Computed values

compound & space group & system & method & remark & calculated energy band gap [eV] & experiment \\
\hline
cubic magnesium telluride & Fm-3m, cubic & - & HSE06 hybrid DFT & - & 1.05 & MgTe (phase not stated): band gap 3.49 eV \\
hexagonal GaBNP & P-6m2, hexagonal & biaxially strained by -0.5% in the (0001) plane & HSE06@PBE & - & 1.31 & - \\
tetragonal Ge2AlTaO6 & P4/mmm, tetragonal & - & DFT (PBEsol) & - & 1.26 & - \\
antiperovskite SnCa3O & - & - & r2SCAN+rVV10 & doubtful: the gap is so narrow that the bands may be crossed or inverted & 0.11 & - \\
cubic ZnMn3N & Pm-3m, cubic & biaxially strained by -3% in the (001) plane & DFT (PBEsol) & - & 0.00 & - \\
tetragonal ordered Sc0.5In0.5N & P4/mmm, tetragonal & ε = +3.6% along [110], all other strain components zero & DFT (PBEsol) & - & 0.26 & - \\
Sn3Ge2Si & Cm & - & MS2 & - & 0.00 & - \\
Cu3Ga3Se2STe3 & - & sheet & DFT (PBE) & - & 0.00 & - \\